Calculated properties

## a free-standing (101) film of 6 cation layers cut from tetragonal (P42/nmc) Hf0.5Zr0.5O2, indexed on a 3.6 × 3.6 × 5.2 Å cell, Hf and Zr in alternate planes, bare, doped with 2 Lu for Hf and 1 O vacancy per 45 Å² cell, dopants in the middle layers
r²SCAN on r²SCAN+rVV10 geometries results
remark: not checked against measurements; the doped film is only metastable; includes a rearrangement of a face
solution energy (taking up bixbyite Lu2O3 and giving off monoclinic HfO2): -0.102 eV per Lu
magnitude of the change on doping in the vacuum-level step: 0.41 eV